Computed values

## rhombohedral MgHg3ZnTe5 (11-20) surface (space group R3m), 4.5 Å thin film
DFT (PBEsol) results
surface energy: 0.2 J/m2

## tetragonal RuRhNi2 (space group I-4m2)
DFT (r2SCAN) results
lattice constant a: 3.594 Å
lattice constant c: 7.465 Å
density: 11.07 g/cm³
mean distance to the nearest neighbour: 2.541 Å
shortest distance between two atoms: 2.541 Å

## tetragonal Ba2Ga3Al4Ge (space group P-4m2), point defect Bi_Ge, 1/4 substitution
DFT (LDA) results
density of states within about 0.4 eV of the Fermi level: 0.283 states/eV per atom

## triclinic Ba3SrSn2Te6 (space group P1)
DFT (r2SCAN) results
hole mass (harmonic mean over directions): 0.722 m_e

## cubic Sc2CoGa (space group Fm-3m)
DFT (PBEsol) results
remark: not the ground state
density of states within about 0.4 eV of the Fermi level: 0.656 states/eV per atom
spin polarisation near the Fermi level: 0.46 %
largest spin moment on one atom: 0.338 μB

## orthorhombic YInZnS3 (space group Cmcm)
hybrid DFT (HSE06) results
computed widest gap near the Fermi level: 2.606 eV
computed gap between filled and empty levels: 2.606 eV

## triclinic AgAu7Sn8Sb8 (space group P1)
DFT (PBEsol) results
formation energy: -0.1 eV/atom

## Sc2Co2Zn, (100)-oriented film, ~10 Å thick, indexed on the ordered crystal's axes
DFT (PBEsol) results
computed band gap: 0.0 eV

## orthorhombic Cs3AgF4 (space group Immm), neutral point defect v_Cs (8-fold site), 32-atom supercell, referenced to the pure elements
SevenNet-l3i5 (machine-learned potential) results
formation energy: 3.4 eV

## Al5P3As2 (space group C2)
hybrid DFT (HSE06) results
lattice constant a: 12.42 Å
lattice constant b: 5.557 Å
lattice constant c: 8.783 Å

## cubic MnFe2Ge (110) surface (space group Fm-3m), 4.0 Å thin film
hybrid DFT (HSE06) results
remark: doubtful
work function: 4.2 eV

## orthorhombic BaSnRhGe2 (space group Fmm2)
DFT (PBEsol) results
elastic Debye temperature: 273.2 K